Simulation summary

Q: What does PET-OMat-S (machine-learned potential) give for GeSn2N4 in P21/m, No. 11 (under biaxial strain of +3% in the (001) plane)?
A: The energy relative to the unstrained cell is 16.27 meV/atom and the mean in-plane stress, positive in tension is 5.432 GPa.

Task: estimate the MACE-MPA-0+D3(BJ) (machine-learned potential) result for GaSc3O6 in R3, No. 146.
Answer: energy of formation -3.3 eV per atom